Relaxed structures from a DFT study of the reaction O-H* + Zr(NMe2)4 → O-Zr(NMe2)3* + HNMe2 (first ligand exchange) on amorphous InGaZnO4 with 6.9 OH per nm²

They can include metastable forms, forms that only their symmetry keeps from distorting, and reference structures, such as a clean host or a free molecule. Many lattices were held, and may come from another functional. Learned potentials proposed many of the starting structures, and made any amorphous part.

A slab (8 C, 12 Ga, 38 H, 12 In, 4 N, 55 O, 12 Zn and 1 Zr atoms), relaxed in r2SCAN+rVV10 with the first 49 atoms held:
142
Lattice="10.829 0 0 0.3179 10.7511 0 0 0 30" pbc="T T F"
H 6.159 1.301 6.038
H 9.985 6.903 6
O 6.706 1.677 6.732
H 1.832 8.44 6.737
O 10.09 6.826 6.95
O 8.868 9.608 7.05
H 6.772 5.285 7.134
O 2.513 8.651 7.381
H 3.297 10.146 7.561
Zn 3.717 7.121 7.902
Zn 6.086 3.032 8.03
O 6.423 4.947 7.963
O 2.601 5.678 8.016
In 7.698 0.346 8.124
Zn 0.766 6.134 8.088
Ga 9.493 8.29 8.071
O 3.888 10.652 8.162
O 5.386 7.717 8.442
O 4.489 2.702 9.114
O 0.259 7.92 9.051
O 1.716 3.176 9.243
Zn 1.709 9.127 9.236
Ga 4.83 9.322 9.173
O 7.258 2.042 9.269
In 2.622 1.39 9.402
H 9.552 5.044 9.396
O 10.501 5.272 9.447
O 8.415 7.617 9.45
O 6.345 10.305 9.376
In 3.377 4.463 9.578
In 6.727 6.307 9.645
O 9.246 10.39 9.787
O 0.994 0.127 9.881
O 3.435 8.628 10.243
In 5.629 1.426 10.6
O 8.09 4.944 10.619
O 4.987 5.459 10.582
Ga 10.218 0.599 10.681
O 9.913 2.411 10.734
Zn 8.079 2.971 10.749
In 10.23 7.105 10.838
In 7.68 9.351 10.783
In 0.573 3.853 10.89
O 3.678 0.929 11.12
O 2.184 5.177 11.183
Zn 4.381 7.154 11.381
O 6.286 7.765 11.385
O 6.467 2.804 11.964
Zn 2.419 8.978 11.968
O 0.555 8.517 11.885
O 6.563 0.056 11.992
O 1.53 2.354 12.124
O 10.406 5.543 12.212
Zn 5.664 4.56 12.299
Ga 8.678 4.993 12.438
O 9.953 0.339 12.534
O 8.751 8.31 12.506
Ga 2.888 1.194 12.871
O 3.323 7.329 12.912
Ga 7.079 7.54 13.068
Ga 10.284 9.335 13.123
O 8.91 3.305 13.172
O 7.165 5.709 13.221
In 2.32 5.438 13.27
O 3.056 10.112 13.315
In 10.748 2.172 13.47
In 6.521 1.226 13.636
O 4.29 4.646 13.713
O 4.438 1.675 13.89
Zn 4.094 8.636 14.172
O 6.016 8.34 14.314
O 1.629 1.336 14.476
O 1.01 4.08 14.508
O 1.227 6.659 14.686
Ga 4.744 3.25 14.807
O 10.739 9.607 14.897
O 6.612 2.922 15.032
Ga 8.4 3.407 14.978
O 7.673 10.7 15.11
H 1.738 7.332 15.176
Zn 1.85 10.32 15.256
O 9.678 2.112 15.421
O 9.095 5.047 15.433
Ga 0.173 5.388 15.665
Zn 9.15 0.316 15.75
H 6.035 5.974 15.833
O 2.919 8.764 15.761
Ga 6.861 9.17 15.767
In 1.619 2.603 16.102
O 8.214 8.049 16.312
O 3.699 3.198 16.358
H 2.857 5.677 16.446
Zn 10.202 8.489 16.428
H 3.536 9.005 16.475
O 6.497 5.787 16.661
Ga 8.492 6.255 16.756
H 4.139 6.803 16.841
O 10.408 6.689 16.932
O 5.478 9.387 16.952
O 1.444 0.734 17.062
H 3.912 3.891 17.053
O 0.644 4.155 17.137
C 3.367 6.166 17.29
O 10.033 10.212 17.447
H 0.617 0.538 17.53
H 7.55 3.527 17.587
H 5.582 8.749 17.676
H 2.637 6.837 17.767
H 9.308 3.606 17.864
H 1.002 4.589 17.917
H 9.351 10.164 18.124
N 3.956 5.227 18.243
C 8.33 3.881 18.277
N 8.21 5.338 18.49
Zr 5.957 5.783 18.748
H 2.524 3.744 18.86
H 7.818 8.396 19.027
H 5.639 2.799 19.219
H 8.197 3.355 19.229
C 2.996 4.684 19.193
H 2.191 5.412 19.402
H 10.143 5.458 19.36
H 6.653 9.669 19.401
N 5.886 7.701 19.488
C 9.103 5.726 19.584
H 9.077 6.805 19.744
C 6.971 8.651 19.673
H 4.29 9.08 19.726
H 3.875 7.385 20.044
H 3.481 4.463 20.146
C 4.665 8.138 20.152
C 5.744 3.1 20.269
N 5.926 4.531 20.39
H 8.802 5.224 20.514
H 6.587 2.534 20.697
H 7.32 8.673 20.718
H 4.833 2.762 20.792
H 4.829 8.298 21.23
C 6.004 4.945 21.773
H 6.145 6.028 21.847
H 6.844 4.461 22.299
H 5.088 4.684 22.329

A slab (8 C, 12 Ga, 38 H, 12 In, 4 N, 55 O, 12 Zn and 1 Zr atoms), relaxed in r2SCAN+rVV10 with the first 49 atoms held:
142
Lattice="10.829 0 0 0.3179 10.7511 0 0 0 30" pbc="T T F"
H 6.159 1.301 6.038
H 9.985 6.903 6
O 6.706 1.677 6.732
H 1.831 8.44 6.737
O 10.09 6.826 6.95
O 8.868 9.608 7.05
H 6.772 5.285 7.134
O 2.513 8.651 7.381
H 3.297 10.146 7.561
Zn 3.717 7.121 7.902
Zn 6.086 3.032 8.03
O 6.423 4.947 7.963
O 2.601 5.678 8.016
In 7.698 0.346 8.124
Zn 0.766 6.134 8.088
Ga 9.493 8.29 8.071
O 3.888 10.652 8.162
O 5.386 7.717 8.442
O 4.489 2.702 9.114
O 0.259 7.92 9.051
O 1.716 3.176 9.243
Zn 1.709 9.127 9.236
Ga 4.83 9.322 9.173
O 7.258 2.042 9.269
In 2.622 1.39 9.402
H 9.552 5.044 9.396
O 10.501 5.272 9.447
O 6.345 10.305 9.376
O 8.415 7.617 9.45
In 3.377 4.463 9.578
In 6.727 6.307 9.645
O 9.246 10.389 9.787
O 0.994 0.127 9.881
O 3.435 8.629 10.243
In 5.629 1.426 10.6
O 8.09 4.944 10.619
O 4.987 5.459 10.582
Ga 10.218 0.599 10.681
O 9.913 2.411 10.734
Zn 8.079 2.971 10.749
In 10.23 7.105 10.838
In 7.68 9.351 10.783
In 0.573 3.853 10.89
O 3.678 0.929 11.12
O 2.184 5.177 11.183
Zn 4.381 7.154 11.381
O 6.287 7.765 11.385
O 6.467 2.804 11.964
Zn 2.419 8.977 11.968
O 0.558 8.515 11.881
O 6.575 0.067 11.98
O 1.53 2.36 12.13
O 10.403 5.543 12.221
Zn 5.668 4.568 12.296
Ga 8.678 4.978 12.443
O 9.952 0.352 12.533
O 8.759 8.31 12.485
Ga 2.887 1.186 12.869
O 3.303 7.321 12.901
Ga 7.094 7.536 13.07
Ga 10.282 9.344 13.103
O 8.906 3.317 13.236
O 7.181 5.707 13.246
In 2.315 5.426 13.29
O 3.051 10.1 13.329
In 10.752 2.189 13.487
In 6.553 1.269 13.602
O 4.286 4.629 13.688
O 4.45 1.645 13.879
O 6.003 8.39 14.248
Zn 4.091 8.607 14.17
O 1.634 1.325 14.468
O 0.983 4.063 14.538
Ga 4.714 3.23 14.785
O 1.392 6.56 14.87
O 10.795 9.606 14.86
O 6.594 2.945 15.021
O 7.415 0.007 15.052
Ga 8.398 3.387 15.055
Zn 1.899 10.289 15.223
H 1.896 7.266 15.329
O 9.703 2.095 15.457
Zn 9.21 0.284 15.727
O 9.127 4.938 15.681
Ga 6.907 9.213 15.65
Ga 0.215 5.351 15.778
H 6.22 5.566 15.796
O 2.925 8.693 15.768
O 8.282 8.044 15.952
In 1.62 2.573 16.105
O 3.672 3.194 16.321
Zn 10.267 8.461 16.346
H 3.505 8.863 16.527
O 6.604 5.678 16.675
Ga 8.462 6.369 16.745
O 5.583 9.468 16.895
O 1.507 0.682 17.049
O 10.394 6.698 16.953
H 5.407 10.406 17.029
H 3.963 3.855 17.068
H 4.254 6.539 17.051
H 6.875 1.198 17.152
O 0.8 4.149 17.25
O 10.069 10.155 17.412
H 0.696 0.447 17.526
H 2.655 5.893 17.487
H 5.41 1.913 17.83
H 10.86 3.917 17.784
H 9.141 2.198 17.902
C 3.672 6.08 17.855
C 6.454 1.665 18.056
H 9.409 10.117 18.111
N 4.31 4.839 18.298
N 7.19 2.854 18.434
H 6.356 7.663 18.415
Zr 6.412 4.724 18.655
N 8.009 6.338 18.695
H 3.581 6.813 18.674
C 8.567 2.564 18.77
H 7.874 8.469 18.766
H 6.461 0.917 18.867
H 2.512 3.905 18.913
C 7.274 7.577 19.006
H 9.068 3.461 19.159
C 3.496 4.172 19.32
H 9.789 5.39 19.345
H 8.639 1.798 19.56
C 9.141 6.225 19.618
H 9.77 7.123 19.578
H 3.986 3.253 19.661
H 7.029 7.619 20.073
H 3.331 4.812 20.196
H 8.781 6.082 20.646
N 6.257 4.82 20.729
H 5.023 6.531 20.71
H 7.398 3.112 21.178
C 5.538 5.87 21.418
C 6.865 3.919 21.685
H 6.203 6.498 22.036
H 4.774 5.457 22.097
H 6.106 3.46 22.341
H 7.581 4.438 22.346

A slab (6 C, 12 Ga, 31 H, 12 In, 3 N, 55 O, 12 Zn and 1 Zr atoms), relaxed in r2SCAN+rVV10 with the first 49 atoms held:
132
Lattice="10.829 0 0 0.3179 10.7511 0 0 0 30" pbc="T T F"
H 6.159 1.301 6.038
H 9.985 6.903 6
O 6.706 1.677 6.732
H 1.831 8.44 6.737
O 10.09 6.826 6.95
O 8.868 9.608 7.05
H 6.772 5.285 7.134
O 2.513 8.651 7.381
H 3.297 10.146 7.561
Zn 3.717 7.121 7.902
Zn 6.086 3.032 8.03
O 6.423 4.947 7.963
O 2.601 5.678 8.016
In 7.698 0.346 8.124
Zn 0.766 6.134 8.088
Ga 9.493 8.29 8.071
O 3.888 10.652 8.162
O 5.386 7.717 8.442
O 4.489 2.702 9.114
O 0.259 7.92 9.051
O 1.716 3.176 9.243
Zn 1.709 9.127 9.236
Ga 4.83 9.322 9.173
O 7.258 2.042 9.269
In 2.622 1.39 9.402
H 9.552 5.044 9.396
O 10.501 5.272 9.447
O 6.345 10.305 9.376
O 8.415 7.617 9.45
In 3.377 4.463 9.578
In 6.727 6.307 9.645
O 9.246 10.389 9.787
O 0.994 0.127 9.881
O 3.435 8.629 10.243
In 5.629 1.426 10.6
O 8.09 4.944 10.619
O 4.987 5.459 10.582
Ga 10.218 0.599 10.681
O 9.913 2.411 10.734
Zn 8.079 2.971 10.749
In 10.23 7.105 10.838
In 7.68 9.351 10.783
In 0.573 3.853 10.89
O 3.678 0.929 11.12
O 2.184 5.177 11.183
Zn 4.381 7.154 11.381
O 6.287 7.765 11.385
O 6.467 2.804 11.964
Zn 2.419 8.977 11.968
O 0.563 8.508 11.882
O 6.586 0.071 11.985
O 1.532 2.365 12.128
O 10.404 5.542 12.221
Zn 5.672 4.567 12.289
Ga 8.677 4.979 12.444
O 9.951 0.344 12.53
O 8.769 8.314 12.463
Ga 2.885 1.194 12.87
O 3.297 7.319 12.898
Ga 7.114 7.549 13.069
Ga 10.286 9.337 13.102
O 8.906 3.31 13.221
O 7.181 5.718 13.242
In 2.31 5.423 13.289
O 3.048 10.107 13.322
In 10.746 2.178 13.468
In 6.517 1.231 13.63
O 4.293 4.648 13.69
O 4.434 1.666 13.89
Zn 4.092 8.613 14.148
O 6.002 8.455 14.194
O 1.63 1.324 14.463
O 0.946 4.053 14.545
Ga 4.737 3.252 14.783
O 1.404 6.551 14.88
O 10.791 9.607 14.859
O 6.597 2.919 15.025
Ga 8.399 3.35 15.033
O 7.342 0.004 15.145
Zn 1.879 10.286 15.209
H 1.919 7.25 15.336
O 9.709 2.065 15.446
H 6.123 5.987 15.55
Zn 9.169 0.269 15.748
O 9.114 4.891 15.678
O 8.361 7.973 15.728
O 2.942 8.71 15.749
Ga 6.933 9.141 15.653
Ga 0.213 5.35 15.786
In 1.52 2.543 16.111
O 3.619 3.23 16.292
Zn 10.271 8.421 16.317
O 6.451 5.97 16.459
H 3.487 8.875 16.53
Ga 8.413 6.334 16.644
H 3.65 4.049 16.806
O 1.428 0.658 17.038
O 10.36 6.665 16.956
O 5.78 8.911 17.051
O 0.962 4.237 17.23
O 10.017 10.098 17.404
H 0.617 0.413 17.513
H 0.429 4.235 18.032
H 9.379 10.064 18.123
Zr 5.792 7.304 18.155
H 7.084 4.378 18.328
H 1.919 6.838 18.274
N 7.855 6.338 18.551
N 3.982 6.407 18.581
H 2.956 8.247 18.574
H 2.98 4.542 18.683
C 2.793 7.197 18.84
H 4.746 4.461 18.855
C 7.704 4.953 19.022
H 8.68 4.45 19.102
C 3.86 5.062 19.096
H 8.877 8.092 19.121
H 6.796 10.068 19.15
H 9.754 6.6 19.462
C 8.757 7.058 19.453
H 2.53 7.181 19.912
H 7.244 4.923 20.02
N 5.937 8.339 19.963
C 6.591 9.618 20.127
H 3.738 5.043 20.195
H 8.351 7.076 20.471
H 7.541 9.54 20.687
H 5.955 10.324 20.687
H 5.05 6.825 21.119
C 5.569 7.781 21.244
H 4.894 8.454 21.799
H 6.443 7.606 21.898

A slab (6 C, 12 Ga, 31 H, 12 In, 3 N, 55 O, 12 Zn and 1 Zr atoms), relaxed in r2SCAN+rVV10 with the first 49 atoms held:
132
Lattice="10.829 0 0 0.3179 10.7511 0 0 0 30" pbc="T T F"
H 6.159 1.301 6.038
H 9.985 6.903 6
O 6.706 1.677 6.732
H 1.831 8.44 6.737
O 10.09 6.826 6.95
O 8.868 9.608 7.05
H 6.772 5.285 7.134
O 2.513 8.651 7.381
H 3.297 10.146 7.561
Zn 3.717 7.121 7.902
Zn 6.086 3.032 8.03
O 6.423 4.947 7.963
O 2.601 5.678 8.016
In 7.698 0.346 8.124
Zn 0.766 6.134 8.088
Ga 9.493 8.29 8.071
O 3.888 10.652 8.162
O 5.386 7.717 8.442
O 4.489 2.702 9.114
O 0.259 7.92 9.051
O 1.716 3.176 9.243
Zn 1.709 9.127 9.236
Ga 4.83 9.322 9.173
O 7.258 2.042 9.269
In 2.622 1.39 9.402
H 9.552 5.044 9.396
O 10.501 5.272 9.447
O 6.345 10.305 9.376
O 8.415 7.617 9.45
In 3.377 4.463 9.578
In 6.727 6.307 9.645
O 9.246 10.389 9.787
O 0.994 0.127 9.881
O 3.435 8.629 10.243
In 5.629 1.426 10.6
O 8.09 4.944 10.619
O 4.987 5.459 10.582
Ga 10.218 0.599 10.681
O 9.913 2.411 10.734
Zn 8.079 2.971 10.749
In 10.23 7.105 10.838
In 7.68 9.351 10.783
In 0.573 3.853 10.89
O 3.678 0.929 11.12
O 2.184 5.177 11.183
Zn 4.381 7.154 11.381
O 6.287 7.765 11.385
O 6.467 2.804 11.964
Zn 2.419 8.977 11.968
O 0.564 8.512 11.878
O 6.579 0.069 11.98
O 1.54 2.367 12.125
O 10.398 5.535 12.219
Zn 5.662 4.569 12.304
Ga 8.672 4.971 12.446
O 9.951 0.348 12.529
O 8.77 8.312 12.457
Ga 2.892 1.191 12.871
O 3.304 7.317 12.903
Ga 7.117 7.544 13.072
Ga 10.283 9.339 13.098
O 8.898 3.303 13.236
O 7.176 5.713 13.241
In 2.306 5.418 13.288
O 3.063 10.099 13.327
In 10.75 2.185 13.46
In 6.539 1.257 13.611
O 4.282 4.633 13.705
O 4.447 1.656 13.883
O 6.016 8.444 14.22
Zn 4.11 8.607 14.154
O 1.632 1.321 14.456
O 0.936 4.048 14.543
Ga 4.723 3.233 14.798
O 1.361 6.556 14.84
O 10.814 9.611 14.845
O 6.593 2.921 15.045
O 7.43 0.019 15.064
Ga 8.399 3.349 15.053
Zn 1.901 10.279 15.193
H 1.884 7.265 15.279
O 9.744 2.09 15.467
H 6.081 6.105 15.64
Ga 7.017 9.177 15.613
Zn 9.228 0.281 15.738
O 9.094 4.897 15.7
O 8.404 7.959 15.66
O 2.9 8.657 15.718
Ga 0.2 5.348 15.777
In 1.47 2.523 16.114
O 3.592 3.17 16.294
Zn 10.301 8.412 16.285
O 6.438 6.08 16.537
H 3.337 8.713 16.576
Ga 8.421 6.361 16.658
H 3.651 3.945 16.869
O 1.416 0.628 17.027
O 10.375 6.668 16.957
O 5.971 9.079 17.097
O 0.932 4.225 17.228
O 10.018 10.08 17.392
H 0.613 0.364 17.505
H 0.385 4.228 18.02
H 9.358 10.051 18.091
Zr 5.896 7.499 18.214
H 2.91 4.978 18.319
H 1.975 7.309 18.276
H 7.031 4.488 18.377
H 4.664 4.768 18.598
N 7.906 6.406 18.579
N 4.006 6.766 18.588
H 3.061 8.639 18.753
C 3.784 5.368 18.868
C 2.844 7.575 18.9
H 8.638 4.478 19.129
C 7.689 5.033 19.059
H 9.033 8.102 19.135
H 7.022 10.217 19.226
H 9.827 6.567 19.471
C 8.856 7.077 19.47
H 3.581 5.179 19.938
H 2.54 7.454 19.954
N 6.104 8.513 20.025
H 7.242 5.032 20.064
C 6.815 9.759 20.199
H 8.461 7.119 20.491
H 7.771 9.633 20.741
H 6.219 10.482 20.782
H 5.143 7.03 21.16
C 5.718 7.953 21.3
H 6.587 7.714 21.941
H 5.088 8.652 21.875
